## amorphous In-Ga mixed oxide with a molar In-to-Ga ratio of 1:1, O atom (of those within 4 Å) whose 1s level changes most at an O vacancy (charge 0)
r2SCAN with a full core hole results
remark: such values missed their lab check; a learned potential made the glass; some sites may ionize in a larger cell; some sites aren't minima in HSE06; some sites include a lasting rearrangement of the glass
photon energy at which the O K-edge cross-section first reaches 0.25 Mb, averaged over the 3 sites bonded to 2 In and 2 Ga (1 eV broadening, calibrated to the measured ZnO peak): 531.55 eV
photon energy at which the O K-edge absorption cross-section rises to 0.25 Mb (mean of the 3 sites where the absorber is bonded to 3 In, 1 eV broadening, calibrated on the experimental ZnO peak): 531.36 eV
photon energy at which the O K-edge cross-section first reaches 0.25 Mb, averaged over the 3 sites bonded to 3 In and 1 Ga (1 eV broadening, calibrated to the measured ZnO peak): 531.58 eV
photon energy at which the O K-edge cross-section first reaches 0.25 Mb, averaged over the 5 sites bonded to 1 In and 2 Ga (1 eV broadening, calibrated to the measured ZnO peak): 532.14 eV
site-averaged O K-edge XANES centroid (32 sites, range 528–548 eV, broadening 1 eV, aligned to the experimental ZnO peak): 538.52 eV
lowest of 32 site-resolved oxygen K-edge absorption centroids (taken from 528 to 548 eV, spectra broadened by 1 eV and calibrated to the experimental ZnO peak): 537.94 eV

## first intermediate in the aqueous cleavage of the Si-N bond of Si(NH2)F2-NHSiH3 (a cluster model of silicon nitride) by HO2⁻ (keeping its O-O bond), 3 further explicit waters, etchant at 1 mol/L, associative path; at this point: adduct
ωB97M-V/SMD//B3LYP-D4 results
Wiberg index of the scissile Si–N bond to the leaving group: 0.74
central Si atomic charge (IAO): 1.85 e
IAO charge on the leaving N: -1.19 e
new-bond Si–O Wiberg index: 0.62

## silicon-I, Rh$_{i}$ center, charge +1, spin 1, about Td symmetry, nucleus: Si with 4 Si at 2.35 Å, 5.93 Å from the atom with the most spin, mean of 12 alike
r2SCAN on HSE06 geometries results
spin-up minus spin-down electron count in the atom's Voronoi cell: 0.006 electrons

## the reaction AlHI2* → AlI2* + H* on Al/Cu-terminated θ-CuAl2(101)
rev-vdW-DF2 results
remark: this method puts whole depositions too far uphill
ΔE$_{rxn}$ (species adsorbed separately): -0.09 eV